{"compound": "SiO2/Si(001) stack (structure 3)", "system": "Si atom (bonded to 4 O at 1.53 to 1.69 Å; 1.5 Å from the defect's centre; 4.0 Å into the amorphous SiO2 from the interface) at an O dangling bond (backed by one Si) (charge -1; 5.5 Å into the amorphous SiO2 from the interface) in a stack", "method": "r2SCAN ΔSCF on HSE06 geometries", "remark": "atoms' shifts narrowly missed their lab check; one small model of the interface; the frozen core made Si's shifts 12% too large in test molecules; includes this model's interface dipole", "Si 2p CLS vs. the average BE inside defect-free Si [eV]": 1.16}